DFT results

## orthorhombic Na<sub>2</sub>TaNbO<sub>6</sub> (#44)
AM05 results
calculated lowest direct band-gap energy E<sub>dir</sub>: 2.225 eV

## tetragonal zircon bismuth vanadium tetraoxide
HSE results
calculated lowest direct band-gap energy E<sub>dir</sub>: 3.862 eV

## InAlAsSb (Pmm2), -3.6% biaxial strain in the (100) plane
QSGW results
remark: doubtful: the k-mesh, or the interpolation on it, may be too coarse
calculated lowest direct band-gap energy E<sub>dir</sub>: 1.119 eV

## HfZrPtS6 (P3m1)
r2SCAN+D3(BJ) results
calculated lowest direct band-gap energy E<sub>dir</sub>: 1.493 eV